First-principles data

Ta2O3(SeO3)2 (P21/c)
functional: r2SCAN
compression modulus: 65 GPa

Zr6Co5Ru (Cmmm)
functional: r2SCAN
compression modulus: 142 GPa

C9H10O4 (#2)
functional: r²SCAN+rVV10
compression modulus: 16 GPa

MoCr2Si6 (C222)
functional: r2SCAN
compression modulus: 215 GPa

intermetallic YSc2Ga4 (#71)
functional: r2SCAN
compression modulus: 82 GPa

barium calcium rhodium oxide BaCa2RhO5 (#71)
functional: r2SCAN
compression modulus: 131 GPa

Sc4PdPt2 (R-3m)
functional: r2SCAN
compression modulus: 117 GPa

Co2HfAl (Fm-3m)
functional: r2SCAN
compression modulus: 162 GPa

intermetallic TiNbCrMn (#216)
functional: r2SCAN
compression modulus: 156 GPa

niobium germanide NbGe2 (#70)
functional: r2SCAN
compression modulus: 147 GPa

C6H8O6U (#2)
functional: r²SCAN+rVV10
compression modulus: 19 GPa

lead titanium oxide PbTi2O5 (#59)
functional: r2SCAN
compression modulus: 54 GPa

intermetallic Ni8Zn (#139)
functional: r2SCAN
compression modulus: 208 GPa

intermetallic La2YSc (#12)
functional: r2SCAN
compression modulus: 33 GPa

sodium rhodium hydride Na3RhH6 (#62)
functional: r2SCAN
compression modulus: 30 GPa

Mg8RuSn2 (Immm)
functional: r2SCAN
compression modulus: 49 GPa